Simulation summary

With r²SCAN, we obtain for Ge4Ir2Y in Pnma a 4d-projected electron count per Y site in the occupied bands of 2.3, an occupied Y 4d band centre relative to EF of -3.61 eV, a 5d-projected electron count per Ir site in the occupied bands of 8.0, an occupied Ir 5d band centre relative to EF of -3.47 eV, a 4s-projected electron count per Ge site in the occupied bands of 1.4 and an occupied Ge 4s band centre relative to EF of -9.18 eV.